Calculated properties

compound & case & functional & remark & La segregation energy with respect to the middle of the slab (negative values favour segregation) [eV per La] \\
\hline
a free-standing (001) film of 6 cation layers cut from polar orthorhombic (Pca21) ZrO2 & polar axis c, 1×2 cell, with 2 × (OH⁻ added on the positive face and H⁺ added on the negative face), doped with 2 La for Zr and 1 O vacancy per 53 Å² cell, dopants in the outermost cation layer at the polarization's positive face & PBEsol on r2SCAN+rVV10 geometries & the same calculation in r2SCAN+rVV10 missed its lab check; the doped film is only metastable with the dopants in the middle; includes a rearrangement of a face with the dopants in the middle & -0.675 \\